[DFT (PBEsol)] tetragonal Mg₂ZnSnSe₄ in I4̄2m, tetragonal: static dielectric constant ε0 = 12.2
[HSE06 hybrid DFT] tetragonal La₂Pd₃TiGe₄ in P4̄m2, tetragonal, Pd_Ge⁰ defect (site 1 of 3), 30-atom cell: mean density of states in a window of roughly ±0.4 eV centred on EF = 0.387 states/eV per atom
[r2SCAN meta-GGA] orthorhombic Nb₃Pd in Cmmm, orthorhombic, (010) slab, 6.6 Å film: work function Φ = 4.44 eV
[mBEEF] beta-tungsten monoboride in Cmcm, orthorhombic, Mo_W defect, 1 in 14: mean density of states in a window of roughly ±0.4 eV centred on EF = 0.373 states/eV per atom
[DFT (PBEsol)] monoclinic Sc₅Co in C2/m, monoclinic: volume per atom = 20.6 Å³ per atom
[HSE06 hybrid DFT] tetragonal Ni₉Ge₂As in P4/mmm, tetragonal, In_Ge defect, 1 in 8 (remark: doubtful: the average over energy may be far from the value at the Fermi level itself, and can even change the other way): mean density of states in a window of roughly ±0.4 eV centred on EF = 0.323 states/eV per atom
[r²SCAN+rVV10] RhNbSe2Te2 in Pm, sheet, 2 layers: mean density of states in a window of roughly ±0.2 eV centred on EF = 0.123 states/eV per atom
[DFT-LDA] TaMoReSe6 in Cm, sheet, 3 layers (remark: doubtful): E_vac − E_VBM = 5.15 eV
[vdW-DF3-opt2] La₄GeSb, (001) slab, about 9 Å thick (on the ordered crystal's own axes), with P for the outermost Sb (remark: doubtful): mean density of states in a window of roughly ±0.2 eV centred on EF = 1.605 states/eV per atom
[HSE06 hybrid DFT] rhombohedral Mg₈MnNi₁₅ in R3̄m, rhombohedral: mean density of states in a window of roughly ±0.4 eV centred on EF = 0.283 states/eV per atom, max. atomic spin moment ms = 3.867 μB
[DFT (PBEsol)] rhombohedral W₄Mo₃ in R3m, rhombohedral, (112̄0) slab, 11.1 Å film: work function Φ = 4.72 eV
[r2SCAN meta-GGA] orthorhombic ordered Ni₅Al₀.₅In₂.₅ in Immm, orthorhombic: D_calc = 9.107 g/cc, mean distance to the closest neighbouring atom = 2.514 Å, unit cell dimension a = 6.772 Å, unit-cell parameter b = 7.960 Å, unit-cell edge length c = 8.037 Å, average nearest-neighbor distance around Al (CN = 12) = 2.643 Å
[HISS+SOC] orthorhombic indium bismuthide (InBi) in Pmmn, orthorhombic, (010) slab, 16.9 Å film: calculated E_gap = 0.00 eV
[r2SCAN meta-GGA] orthorhombic VPd₆Cu₅ in Cmmm, orthorhombic, (010) slab, 11.7 Å film: work function Φ = 4.64 eV
[DFT (PBEsol)] hexagonal Y₂Ni₂Te in P6̄m2, hexagonal: bulk elastic modulus = 86 GPa
[DFT (PBEsol)] tetragonal CoCu₂ in I4/mmm, tetragonal, (001) slab, 16.5 Å film: mean distance to the closest neighbouring atom = 2.452 Å, distance between the top and bottom atomic planes of the slab = 14.58 Å, smallest interatomic separation = 2.452 Å
[r2SCAN meta-GGA] tetragonal Mo₅B₂P in I4/mcm, tetragonal, Ta_Mo defect (site 3 of 3), 10% Ta: unit cell dimension a = 5.994 Å, unit-cell edge length c = 11.12 Å, average nearest-neighbor distance at the 9-coordinate dopant site = 2.608 Å, relative change in mean atomic volume = 0.957 %
[DFT (PBEsol)] rhombohedral CoPtNiAl in R3m, rhombohedral: net spin moment = 0.43 μ_B/atom
[HSE06 hybrid DFT] monoclinic Zr₂CoGa in P2₁/m, monoclinic, (010) slab, 7.5 Å film: work function Φ = 3.89 eV
[DFT-LDA] tetragonal Ti₂As in I4/mmm, tetragonal, (001) slab, 14.1 Å film: mean density of states in a window of roughly ±0.2 eV centred on EF = 1.050 states/eV per atom
[HISS] V5Co in Cmmm, (010) surface, 6.1 Å film: mean density of states in a window of roughly ±0.2 eV centred on EF = 0.763 states/eV per atom
[HSE06 hybrid DFT] tetragonal CdZn₂SeTe₂ in I4̄m2, tetragonal, V_Zn⁰ defect, 30-atom cell, from the pure elements (remark: doubtful: it includes the strain energy of another functional's geometry): ΔEf = 3.49 eV
[r2SCAN meta-GGA] tetragonal Cu₅Al₄ in I4/mmm, tetragonal: unit cell dimension a = 7.886 Å, unit-cell edge length c = 3.721 Å, D_calc = 6.109 g/cc, mean distance to the closest neighbouring atom = 2.540 Å, smallest interatomic separation = 2.512 Å
[vdW-DF3-opt2] hexagonal Hf₄SnC₂Bi in P6̄m2, hexagonal, Al_Sn defect, 1 in 4: mean density of states in a window of roughly ±0.4 eV centred on EF = 0.398 states/eV per atom
[HSE06 hybrid DFT] orthorhombic SrAgAl₂Si in Imm2, orthorhombic, (100) slab, 4.2 Å film (remark: doubtful: it includes the strain energy of another functional's geometry): surface formation energy = 0.97 J m⁻²
[HISS] Hf2PtS3Se3 in Cm, sheet, 2 layers (remark: doubtful): EA = 4.60 eV
[vdW-DF3-opt1] hexagonal Au₂Cu in P6̄2m, hexagonal, (101̄0) slab, 13.0 Å film: mean density of states in a window of roughly ±0.2 eV centred on EF = 0.307 states/eV per atom
[r2SCAN meta-GGA] tetragonal Y₄Ge₂N in I4/mmm, tetragonal, Si_Ge defect, 1 in 10: unit cell dimension a = 4.575 Å, unit-cell edge length c = 15.26 Å, average nearest-neighbor distance at the 9-coordinate dopant site = 3.125 Å, relative change in mean atomic volume = -0.050 %
[DFT (PBEsol)] Co4Al3SiGe4 in I-42m: mean density of states in a window of roughly ±0.4 eV centred on EF = 0.611 states/eV per atom, ΔE_mix vs. P4/nmm CoSiGe and P4/nmm CoAlGe = -1.809 meV atom⁻¹
[TM] monoclinic Be₂Cu₄Sn₂PS₇ in Cm, monoclinic, far pair (remark: doubtful: it includes the strain energy of another functional's geometry): pair binding energy (negative = bound) = -0.007 eV
[r2SCAN meta-GGA] orthorhombic Yb₅Ag₃ in Fmmm, orthorhombic, Y_Yb defect (9-fold site), 1 in 20 (remark: doubtful: it includes the strain energy of another functional's geometry): ΔE_sub = 0.37 eV
[HSE06 hybrid DFT] monoclinic SrAgVTe₃ in P2₁/m, monoclinic, (010) slab, 8.4 Å film: calculated E_gap = 0.76 eV